cubic W (No. 229), Cl interstitial at the 1/2⟨111⟩ 71° mixed dislocation, b = 1/2⟨111⟩, line direction ⟨111⟩, slip plane (110), defect spacing of 8.2 Å along the line by GGA-PBEsol => distance from Cl to its nearest atom (in the bulk) 2.13 Å, Löwdin charge of Cl (in the bulk) 0.62 e